Simulation summary

At the rVV10 level, WHfS₄ (space group P6̄m2, No. 187) shows a volume of 20.4 Å³/atom.
At the PBE level, HfTiSi₂O₈ (space group I4̄m2, No. 119) shows a volume of 10.6 Å³/atom.